amorphous SiO2 with 4.1 Si-CH3 per nm², reaction RuO4 → RuO4 (which only trades O with the surface, and is left with no bond to it), 1.45 nm² cell, gas at 10 Pa by transition-state theory on HSE06-D3(BJ)//r2SCAN+rVV10 (remark: r2SCAN+rVV10 missed its lab check on sticking probabilities; a lower path may exist; a lower, reacted state exists; a product has no bond to the surface, and might desorb; may include the release of crowding strain; one patch of a glass that a learned potential made; other bonds change too; the saddle may be that of another motion; the slab may have a lower form; with estimated vibrations) → common logarithm of the net per-site reaction rate in s⁻¹ at 150 °C, competition from other reactions ignored -24.5, common logarithm of the net per-site reaction rate in s⁻¹ at 250 °C, competition from other reactions ignored -19.8, common logarithm of the net per-site reaction rate in s⁻¹ at 350 °C, competition from other reactions ignored -16.5, common logarithm of the net per-site reaction rate in s⁻¹ at 450 °C, competition from other reactions ignored -14.2